* reaction Mo((CH3)3CN)2* → Mo(CH3C(CH2)(CH3)N)((CH3)3CN)* + H* on Si-terminated Mo3Si(110): r²SCAN+rVV10//rev-vdW-DF2 (remark: the same calculation in rev-vdW-DF2 missed its lab check) activation barrier from the adsorbed reactant 1.06 eV
* BCl* dissociation to B* and Cl* on the Rh(111) surface: rev-vdW-DF2 (remark: this method missed its lab check) activation barrier from the adsorbed reactant 1.04 eV
* surface reaction CH(a) → C(a) + H(a) on the Ru(10-11) facet: optB88-vdW//rev-vdW-DF2 (remark: the same calculation in rev-vdW-DF2 missed its lab check) activation barrier from the adsorbed reactant 1.01 eV
* dissociation of adsorbed CH2C(O)O into adsorbed CHC(O)O and H on Mo(110): r²SCAN+rVV10//rev-vdW-DF2 (remark: the same calculation in rev-vdW-DF2 missed its lab check) activation barrier from the adsorbed reactant 1.20 eV
* Cu(111): cyclo[C(O)CH2CHCHCHCHCHCH]* → cyclo[C(O)CHCHCHCHCHCHCH]* + H*: rev-vdW-DF2 (remark: this method missed its lab check) activation barrier from the adsorbed reactant 1.10 eV, energy of the transition state relative to the gas-phase reactant -0.07 eV
* reaction Ti(CH3)2Cp2* → Ti(CH3)Cp2* + CH3* on Si-terminated C49-TiSi2(021) (axes a < c < b): RPBE//rev-vdW-DF2 (remark: only an estimate, as no saddle converged) activation barrier from the adsorbed reactant 0.70 eV, energy of the transition state relative to the gas-phase reactant 0.70 eV
* the reaction SiCl2I2* → SiClI2* + Cl* on Mo/Si-terminated tetragonal MoSi2(110): optB88-vdW//rev-vdW-DF2 (remark: the same calculation in rev-vdW-DF2 missed its lab check) activation barrier from the adsorbed reactant 0.29 eV, energy of the transition state relative to the gas-phase reactant -2.50 eV
* breakup of an adsorbed P2 molecule into 2 surface-bound phosphorus atoms on the Si-terminated (011) face of IrSi (unit cell edges b < a < c): r²SCAN+rVV10//rev-vdW-DF2 (remark: the same calculation in rev-vdW-DF2 missed its lab check) activation barrier from the adsorbed reactant 0.79 eV
* reaction SiCl* → Cl* + Si* on Si-terminated MnP-type RhSi(011) (axes b < a < c): optB88-vdW//rev-vdW-DF2 (remark: the same calculation in rev-vdW-DF2 missed its lab check) activation barrier from the adsorbed reactant 0.40 eV
* dissociation of adsorbed CHCHCHC into adsorbed CCHCHC and H on Ni(111): optB88-vdW//rev-vdW-DF2 (remark: the same calculation in rev-vdW-DF2 missed its lab check) activation barrier from the adsorbed reactant 0.57 eV
* the reaction HCO* → CH* + O* on W(110): optB88-vdW//rev-vdW-DF2 (remark: the same calculation in rev-vdW-DF2 missed its lab check) activation barrier from the adsorbed reactant 0.15 eV
* Ir(111): cyclo[C(CHC)CHCHCHCH]* → cyclo[C(CHC)CCHCHCH]* + H*: rev-vdW-DF2 (remark: this method missed its lab check) activation barrier from the adsorbed reactant 1.11 eV
* reaction Co(iPr-amd)* → Co* + iPr-amd* on Si-terminated CoSi2(111), iPr-amd: N,N'-diisopropylacetamidinate: optB88-vdW//rev-vdW-DF2 (remark: the same calculation in rev-vdW-DF2 missed its lab check; the saddle has no imaginary mode on a rigid slab) activation barrier from the adsorbed reactant 1.16 eV
* dissociation of adsorbed CH3OH into adsorbed CH3O and H on Co(0001): optB88-vdW//rev-vdW-DF2 (remark: the same calculation in rev-vdW-DF2 missed its lab check) activation barrier from the adsorbed reactant 0.85 eV, energy of the transition state relative to the gas-phase reactant 0.23 eV
* the reaction Ni(iPr-amd)* → Ni(CH3CH(CH3)NC(CH2)NCH(CH3)CH3)* + H* on Ni/Si-terminated NiSi(111), iPr-amd: N,N'-diisopropylacetamidinate: RPBE//rev-vdW-DF2 activation barrier from the adsorbed reactant 2.20 eV
* cleavage of hydrogen from surface-bound CH2C(CH)C(CH2)CH2, with CH2C(C)C(CH2)CH2 and H both staying adsorbed, on RuAl(100) terminated by aluminum: rev-vdW-DF2 (remark: this method missed its lab check) activation barrier from the adsorbed reactant 1.35 eV
* dissociation of adsorbed NHN into adsorbed N2 and H on Mo/N-terminated β-Mo2N(001): optB88-vdW//rev-vdW-DF2 (remark: the same calculation in rev-vdW-DF2 missed its lab check) activation barrier from the adsorbed reactant 0.93 eV
* surface dissociation step Al(CH3)3Cl* + * → Al(CH3)3* + Cl* on Al/Rh-terminated RhAl(110): RPBE//rev-vdW-DF2 (remark: a pose with a barely broken bond is lower) activation barrier from the adsorbed reactant 0.11 eV
* surface dissociation step AlHF2* + * → AlHF* + F* on Al/Ir-terminated IrAl(110): r²SCAN+rVV10//rev-vdW-DF2 (remark: the same calculation in rev-vdW-DF2 missed its lab check; a bond is so stretched that an adsorbate may be little more than its pieces; the saddle has no imaginary mode on a rigid slab) activation barrier from the adsorbed reactant 1.14 eV
* SiHOH* → OH* + SiH* on Si-terminated Mo5Si3(110): rev-vdW-DF2 (remark: this method missed its lab check) activation barrier from the adsorbed reactant 0.84 eV
* the reaction Ta(CH3)2Cl2* → Ta(CH3)2Cl* + Cl* on Al-terminated Al3Ta(110): rev-vdW-DF2 (remark: this method missed its lab check) activation barrier from the adsorbed reactant 0.53 eV
* the reaction AlH2(CH3)* → AlH2* + CH3* on Al/Sc-terminated Al3Sc(111): r²SCAN+rVV10//rev-vdW-DF2 (remark: the same calculation in rev-vdW-DF2 missed its lab check) activation barrier from the adsorbed reactant 0.89 eV, energy of the transition state relative to the gas-phase reactant -1.28 eV
* decomposition of surface-bound CH3C(CH2)CCH to CH2C(CH2)CCH* and H* on Ru/Si-terminated CsCl-type RuSi (110): rev-vdW-DF2 (remark: this method missed its lab check) activation barrier from the adsorbed reactant 1.31 eV, energy of the transition state relative to the gas-phase reactant -1.18 eV
* the reaction Cu(acac)2* → Cu(CH3C(O)CHC(CH2)O)(acac)* + H* on Al-terminated θ-CuAl2(001) precovered with 21.9 Cu per nm², 1.83 nm² cell, acac: acetylacetonate: rev-vdW-DF2 (remark: this method missed its lab check on clean surfaces' barriers; the surface itself rearranges; the layer rearranges into a lower form than its reference; an adsorbed state may be short-lived; it may split as it lands; counts from the reactant's rearranged layer; the top may be too high, as its layer is in a higher form than the reactant's; the layer is metastable) activation barrier from the adsorbed reactant 0.96 eV